Simulation summary

[SCAN] Sn2Pb5Si (No. 160): N(E) within ~0.2 eV of E_F = 0.200 states/eV per atom